Calculated properties

MnFe3PtNi3 (P4mm), (110) surface, 9.2 Å film by r2SCAN -> density of states within about 0.2 eV of the Fermi level 0.604 states/eV per atom, spin polarisation near the Fermi level -49.13 %, largest spin moment on one atom 4.192 μB
calcium ruthenium trioxide, (001)-oriented slab, around 8 Å in thickness by optPBE-vdW (remark: doubtful) -> density of states within about 0.2 eV of the Fermi level 0.508 states/eV per atom, spin polarisation near the Fermi level -19.93 %, largest spin moment on one atom 1.297 μB
intermetallic Ir4CoAl5 (101) (P4/mmm, tetragonal), film 11.6 angstroms in thickness by BEEF-vdW -> density of states within about 0.2 eV of the Fermi level 0.375 states/eV per atom
Sc3SiTe2 (010) (C2/m, monoclinic), film 12.0 angstroms in thickness by HSE06 -> density of states within about 0.2 eV of the Fermi level 0.476 states/eV per atom
HfMoN (P4/nmm), (100) surface, 9.5 Å film by PBEsol -> density of states within about 0.2 eV of the Fermi level 0.620 states/eV per atom
gold tin antimonide (Au2SnSb) (R3m, rhombohedral), (11-20) face, film 6.2 angstroms in thickness by HISS+SOC -> density of states within about 0.2 eV of the Fermi level 0.367 states/eV per atom
Hf3Ir3GaGe2 (P-62m), (10-10) surface, 16.9 Å film by HSE06 -> density of states within about 0.2 eV of the Fermi level 0.353 states/eV per atom
intermetallic ZrTiSn (100) (I4/mmm, tetragonal), film 4.0 angstroms in thickness by HISS -> density of states within about 0.2 eV of the Fermi level 0.330 states/eV per atom, spin polarisation near the Fermi level 20.35 %
BaMg2Au (Cmcm), (001) surface, 8.4 Å film by PBEsol -> density of states within about 0.2 eV of the Fermi level 0.577 states/eV per atom
intermetallic IrPt8 (110) (I4/mmm, tetragonal), film 11.7 angstroms in thickness by WC -> density of states within about 0.2 eV of the Fermi level 1.825 states/eV per atom
intermetallic La2PtSn2 (010) (C2/m, monoclinic), film 9.3 angstroms in thickness by r2SCAN -> density of states within about 0.2 eV of the Fermi level 0.838 states/eV per atom
intermetallic Ru3Rh (Imm2, orthorhombic) by optB88-vdW -> density of states within about 0.2 eV of the Fermi level 0.907 states/eV per atom, mean Fermi velocity 5.200 10⁵ m/s
intermetallic CoPt2Ni (11-20) (R-3m, rhombohedral), film 4.0 angstroms in thickness by PBEsol -> density of states within about 0.2 eV of the Fermi level 1.518 states/eV per atom, spin polarisation near the Fermi level -70.63 %, largest spin moment on one atom 2.096 μB
La3RuTe (C2/m), (010) surface, 4.3 Å film by PBEsol -> density of states within about 0.2 eV of the Fermi level 0.862 states/eV per atom
intermetallic AgCu6 (010) (Immm, orthorhombic), film 5.2 angstroms in thickness by HSE06 -> density of states within about 0.2 eV of the Fermi level 0.258 states/eV per atom
manganese monogermanide (10-10) (P6/mmm, hexagonal), film 11.6 angstroms in thickness by HSE06 -> density of states within about 0.2 eV of the Fermi level 0.364 states/eV per atom, spin polarisation near the Fermi level -11.37 %, largest spin moment on one atom 3.603 μB